Simulation summary

compound; space group; case; method; remark; net magnetic moment μ [μ_B/atom]
Ti8CoZn3; P4/mmm; +1.5% shear strain between [110] and [001]; DFT-r2SCAN; -; 0.03
Co7NiPt2; P3m1, trigonal; at 20 GPa; DFT-r2SCAN; -; 1.37
Al10NbNi2TaTi2; I4/mmm, tetragonal; -; TASK; -; 0.27
CuGa2MnRu4; P4/mmm, tetragonal; -; DFT (LDA); -; 0.28
CdCo2In2MgNi2; P-4m2, tetragonal; at 8 GPa; DFT-r2SCAN; -; 0.33
FePtRh; I4mm, tetragonal; -; LDA (VWN); not the ground state; 0.92
Co3GeOs2; P-3m1, trigonal; -; DFT-PBEsol; doubtful; 0.19
CuSiO3 (copper metasilicate); Pmma, orthorhombic; -2.4% biaxial strain in the (001) plane; HSE06+D3(BJ); not the ground state; 0.20
BaMoO6W; P-31m, trigonal; -; MVS; doubtful: a missing or small moment may come from starting with too little spin, or none; 0.13
CsCl-type MnNi; -; +2% uniaxial strain along [001]; PBEsol+SOC; -; 2.15
CoMo6; R-3m, rhombohedral; at 1.5 GPa; DFT-PBEsol; -; 0.30
CoFeIr2; Pmmn, orthorhombic; -; MS-PBEl; -; 0.87